Within RPBE//rev-vdW-DF2, SiCl3CH3 on the Si-terminated IrSi(011) surface (axes b < a < c) (remark: the same calculation in rev-vdW-DF2 missed its lab check) is found to have an adsorption energy (negative values indicate binding) of 0.27 eV and an E_form using CH4, SiH4, HCl and H2 gases as references of -1.69 eV. MoOCl4 adsorbed on hydroxylated anatase TiO2(001) with 4.7 × 10¹⁴ terminal OH per cm² (coverage 0.78 per nm², intact) was studied in HSE06-D3//r2SCAN+rVV10 (remark: not checked against measurements; the real surface's reconstruction is left out), where its E_ads (negative for stable adsorption) equals -1.31 eV. BH3 adsorbed on the Rh(111) surface with 1.9 preadsorbed acetylacetonate ligands per nm² (1.57 nm² cell, acac: acetylacetonate) was studied in RPBE//rev-vdW-DF2 (remark: the same calculation in rev-vdW-DF2 missed its lab check on clean surfaces), where its adsorption energy (negative values indicate binding) equals -1.83 eV. HCl adsorbed on bare β-Si3N4(0001) (coverage 0.67 per nm², intact) was studied in ωB97M-V//r2SCAN+rVV10 (remark: not checked against measurements; the surface is metastable, as it has a lower form; at best metastable, as a reacted form is lower in r2SCAN+rVV10), where its E_ads (negative for stable adsorption) equals -0.74 eV. atomic F adsorbed on bare β-Mo2N(001) (coverage 0.69 per nm²) was studied in vdW-DF2 (remark: the same calculation in r2SCAN+rVV10 missed its lab check; the surface is metastable, as it has a lower form; a bond of the surface opens), where its E_ads (negative for stable adsorption) equals -5.33 eV and its E(adsorbate/surface) − E(surface) − ½E(F2) equals -4.42 eV. Within optB88-vdW//rev-vdW-DF2, cyclic C(CH(CH3)2)CH2CH2C(CH3)CHCH adsorbed on Ru(0001) (remark: the same calculation in rev-vdW-DF2 missed its lab check) is found to have an adsorption energy (negative values indicate binding) of -2.33 eV and a formation energy w.r.t. CH4(g) + H2(g) of 6.30 eV. Within vdW-DF2, CoCp2 adsorbed on bare NiSi(010), in the setting Pnma, whose b is the shortest axis (coverage 0.89 per nm², intact) (remark: not checked against measurements; partly dissociated, with a bond stretched by over 18%; the thin slab distorts; the surface is metastable, as it has a lower form) is found to have an E_ads (negative for stable adsorption) of -0.75 eV. Within rev-vdW-DF2, CO2 on Al/Rh-terminated RhAl(110) (remark: this method missed its lab check) is found to have an adsorption energy (negative values indicate binding) of -0.48 eV and an E_form (ref. H2O(g), CH4(g), H2(g)) of 1.50 eV. Within rev-vdW-DF2//r2SCAN+rVV10, AlMe2Cl adsorbed on bare amorphous Al2O3 (coverage 0.90 per nm², intact) (remark: not checked against measurements; one small patch, and a learned potential made the glass; counts from the monomer, though the vapour can be largely dimers; at best metastable, as a reacted form is lower in r2SCAN+rVV10) is found to have an E_ads (negative for stable adsorption) of -2.57 eV. O2/hydroxylated m-HfO2(-111), OH density 2.3 nm⁻² terminal and 2.3 nm⁻² bridging (coverage 0.76 per nm², intact) was studied in HSE06-D3//r2SCAN+rVV10 (remark: not checked against measurements), where its E_ads (negative for stable adsorption) equals -0.20 eV. (2,4-dimethylpentadienyl)(ethylcyclopentadienyl)ruthenium adsorbed on bare RuO2(110) (coverage 0.85 per nm², intact) was studied in vdW-DF2 (remark: the same calculation in r2SCAN+rVV10 missed its lab check), where its E_ads (negative for stable adsorption) equals -1.38 eV. Within RPBE-D3//r2SCAN+rVV10, atomic F adsorbed on Ge(100)-(2×1), with one OH and one H on each dimer, and every OH on the same side of the row (coverage 0.78 per nm²) (remark: not checked against measurements; a bond of the surface opens) is found to have an E_ads (negative for stable adsorption) of -3.33 eV and an E(adsorbate/surface) − E(surface) − ½E(F2) of -2.35 eV.